Task: estimate the LDA result for ordered MgSe0.5Te0.5 [P4/mmm, tetragonal] (sheared by +3.38% between the [100] and [001] axes).
Answer: energy relative to the unstrained cell 2.932 meV/atom and shear stress 1.239 GPa

Task: estimate the r²SCAN result for LuSc3S4F4 [I4mm, tetragonal] (biaxially strained by +2.25% in the (110) plane).
Answer: energy relative to the unstrained cell 8.010 meV/atom and mean in-plane stress, positive in tension 3.740 GPa

Task: estimate the r²SCAN result for delafossite AgInO2 [R-3m] (+2% uniaxial strain along [11-20]).
Answer: energy relative to the unstrained cell 2.427 meV/atom and uniaxial stress, positive in tension 2.668 GPa

Task: estimate the mBEEF result for SrMgAl4 [P6/mmm, hexagonal] (+2% [11-20] uniaxial strain) (remark: doubtful: the k-mesh, or the interpolation on it, may be too coarse).
Answer: energy relative to the unstrained cell 0.649 meV/atom and uniaxial stress, positive in tension 1.096 GPa

Task: estimate the r2SCAN+D3(BJ)-ATM result for GaAlS3 [Cc, monoclinic] (+1.5% [001] uniaxial strain).
Answer: energy relative to the unstrained cell 1.341 meV/atom and uniaxial stress, positive in tension 1.329 GPa

Q: What does vdW-DF3-opt1 give for CsMg4PAs2 [P4/mmm, tetragonal] (biaxially strained by -2% in the (100) plane)?
A: The energy relative to the unstrained cell is 4.901 meV/atom and the mean in-plane stress, positive in tension is -1.564 GPa.

Task: estimate the PET-OMat-S (machine-learned potential) result for ordered Mg0.5Zn0.5Se [R3m, rhombohedral] (biaxially strained by +3% in the (0001) plane).
Answer: energy relative to the unstrained cell 12.87 meV/atom and mean in-plane stress, positive in tension 2.607 GPa

Q: What does SevenNet-0 (machine-learned potential) give for niobium monoxide [Pm-3m, cubic] (under biaxial strain of +3% in the (110) plane, other dimensions fixed)?
A: The energy relative to the unstrained cell is 34.48 meV/atom and the mean in-plane stress, positive in tension is 13.50 GPa.

Q: What does r²SCAN give for ordered Sr0.5Ca0.5O [I4_1/amd, tetragonal] (uniaxial strain ∥ [110]: +3%, transverse dimensions constant)?
A: The energy relative to the unstrained cell is 7.813 meV/atom and the uniaxial stress, positive in tension is 5.228 GPa.

Q: What does LDA give for RbAlPH [P6_3mc, hexagonal] (biaxially strained by -3% in the (0001) plane)?
A: The energy relative to the unstrained cell is 14.39 meV/atom and the mean in-plane stress, positive in tension is -3.673 GPa.

Q: What does PBEsol give for RbBeCl3 [Cmc21] (+2.4% uniaxial strain along [001], other dimensions held)?
A: The energy relative to the unstrained cell is 1.654 meV/atom and the uniaxial stress, positive in tension is 0.786 GPa.

Q: What does r²SCAN give for BiGaO3 [Cm, monoclinic] (biaxially strained by +1% in the (001) plane)?
A: The energy relative to the unstrained cell is 1.506 meV/atom and the mean in-plane stress, positive in tension is 2.014 GPa.

Task: estimate the HSE06 result for Ca3AlO [Pm-3m, cubic] (+1% [110] uniaxial strain) (remark: doubtful: the k-mesh, or the interpolation on it, may be too coarse).
Answer: energy relative to the unstrained cell 0.754 meV/atom and uniaxial stress, positive in tension 1.048 GPa

Q: What does PBEsol give for zinc aluminate spinel (-0.75% [111] uniaxial strain)?
A: The energy relative to the unstrained cell is 0.566 meV/atom and the uniaxial stress, positive in tension is -2.551 GPa.

Q: What does PBEsol give for CaS3 [Aea2] (-1.5% biaxial strain in the (001) plane)?
A: The energy relative to the unstrained cell is 2.204 meV/atom and the mean in-plane stress, positive in tension is -1.105 GPa.

Q: What does PBEsol give for chalcopyrite CdSiAs2 [I-42d] (+1% biaxial strain in the (100) plane)?
A: The energy relative to the unstrained cell is 1.353 meV/atom and the mean in-plane stress, positive in tension is 0.908 GPa.

Task: estimate the PET-OMAD-S (machine-learned potential) result for MgLaCu2 [Fm-3m, cubic] (biaxially strained by +1.2% in the (111) plane).
Answer: energy relative to the unstrained cell 0.098 meV/atom and mean in-plane stress, positive in tension 0.374 GPa

Q: What does r²SCAN give for rhombohedral antimony (biaxially strained by +1% in the (11-20) plane)?
A: The energy relative to the unstrained cell is 1.280 meV/atom and the mean in-plane stress, positive in tension is 0.638 GPa.

Task: estimate the PBEsol result for Mg2Cd2Hg2TeS5 [C2] (+3% uniaxial strain along [010]).
Answer: energy relative to the unstrained cell 1.726 meV/atom and uniaxial stress, positive in tension 0.755 GPa

Q: What does PET-OMat-S (machine-learned potential) give for GaAl2B2N5 [R3m, rhombohedral] (under biaxial strain of -2.25% in the (0001) plane, other dimensions fixed)?
A: The energy relative to the unstrained cell is 16.19 meV/atom and the mean in-plane stress, positive in tension is -13.33 GPa.

Q: What does PET-OMAD-S (machine-learned potential) give for Hf2ScN [P6_3/mmc, hexagonal] (-1.2% [11-20] uniaxial strain)?
A: The energy relative to the unstrained cell is 1.488 meV/atom and the uniaxial stress, positive in tension is -2.360 GPa.

Task: estimate the GFN1-xTB (tight binding) result for ordered In0.2Al0.8P0.2As0.8 [R3m, rhombohedral] (+0.75% [0001] uniaxial strain).
Answer: energy relative to the unstrained cell 0.369 meV/atom and uniaxial stress, positive in tension 0.672 GPa

Q: What does PBEsol give for Si3Ge2Sn [I-4m2, tetragonal] (-1.2% [001] uniaxial strain)?
A: The energy relative to the unstrained cell is 0.980 meV/atom and the uniaxial stress, positive in tension is -1.079 GPa.

Q: What does PET-MAD-S 1.6 (machine-learned potential) give for ordered Sr0.25Ca0.75Te0.5S0.5 [Cmmm, orthorhombic] (biaxially strained by -0.75% in the (001) plane)?
A: The energy relative to the unstrained cell is 0.906 meV/atom and the mean in-plane stress, positive in tension is -0.698 GPa.

Q: What does PET-OMAD-S+D3(BJ) (machine-learned potential) give for Ga4AlAs3Sb2 [R3m] (+1.2% biaxial strain in the (10-10) plane)?
A: The energy relative to the unstrained cell is 2.554 meV/atom and the mean in-plane stress, positive in tension is 1.401 GPa.

Task: estimate the r²SCAN result for ordered Mg0.5Zn0.5Te [P-4m2, tetragonal] (-2.4% [001] uniaxial strain).
Answer: energy relative to the unstrained cell 1.971 meV/atom and uniaxial stress, positive in tension -0.786 GPa

Q: What does mBEEF give for Ba2HfSe4 [I4/mmm, tetragonal] (biaxially strained by +0.5% in the (001) plane)?
A: The energy relative to the unstrained cell is 0.419 meV/atom and the mean in-plane stress, positive in tension is 0.524 GPa.

Task: estimate the PBEsol result for ordered Cd0.5Hg0.5S [P3m1, trigonal] (biaxially strained by +1.2% in the (0001) plane).
Answer: energy relative to the unstrained cell 1.962 meV/atom and mean in-plane stress, positive in tension 1.140 GPa

Q: What does LDA give for Pb3CdSe4 [C2/m, monoclinic] (biaxially strained by -0.75% in the (010) plane)?
A: The energy relative to the unstrained cell is 0.926 meV/atom and the mean in-plane stress, positive in tension is -0.779 GPa.

Q: What does LDA give for cubic strontium titanate (sheared by +1.12% between the [110] and [001] axes)?
A: The energy relative to the unstrained cell is 0.541 meV/atom and the shear stress is 1.356 GPa.

Task: estimate the CHGNet 0.3.0 (machine-learned potential) result for germanium disulfide [P3_121, trigonal] (biaxially strained by +1.5% in the (0001) plane).
Answer: energy relative to the unstrained cell 0.964 meV/atom and mean in-plane stress, positive in tension 0.336 GPa

Task: estimate the PBEsol result for ordered Sc0.75Ga0.25N [Pmmm, orthorhombic] (biaxially strained by +1.6% in the (010) plane).
Answer: energy relative to the unstrained cell 6.752 meV/atom and mean in-plane stress, positive in tension 6.296 GPa